With r2SCAN, we obtain for Cu4Mg2SiGeSe8 (Amm2) a hole effective mass m_h* harmonically averaged over directions of 0.348 m₀.